First-principles data

underdense amorphous InGaZnO$_4$ of density 5.24 g/cm³, Ga atom (bonded to 4 O at 1.82 to 1.95 Å), defect-free, melt-quenched sample 1
functional: HSE06 on r2SCAN geometries
remark: such values missed their lab check; a learned potential made the glass
C_Q(⁷¹Ga): 23.7 MHz

amorphous In-Ga-Zn oxide (In:Ga:Zn = 2:2:1), Ga atom (bonded to 5 O; 2.67 Å from the defect) at interstitial H (charge -1; as a hydroxyl; nearest metals Ga at 2.7 Å, Zn at 2.7 Å, In at 2.9 Å, In at 2.9 Å and In at 3.1 Å)
functional: DFT (r2SCAN)
remark: such values missed their lab check; a learned potential made the glass; metals trap two of the electrons, and in HSE06 such forms are almost never as stable as charge +1
C_Q(⁷¹Ga): 14.2 MHz
EFG asymmetry parameter η: 0.60

amorphous form of Ga$_2$O$_3$, Ga atom (bonded to 5 O; 2.81 Å from the defect) at interstitial H (charge -1; as H on metal; nearest metals Ga at 1.6 Å, Ga at 1.9 Å, Ga at 2.8 Å, Ga at 2.9 Å and Ga at 2.9 Å)
functional: DFT (r2SCAN)
remark: such values missed their lab check; a learned potential made the glass; usually not the lowest form at this charge
C_Q(⁷¹Ga): 12.5 MHz
EFG asymmetry parameter η: 0.27

amorphous In-Ga-Zn oxide (In:Ga:Zn = 1:2:1), Ga atom (bonded to 4 O at 1.84 to 1.89 Å), defect-free, quenched sample 3
functional: LAK on r2SCAN geometries
remark: such values missed their lab check; a learned potential made the glass
C_Q(⁷¹Ga): -9.6 MHz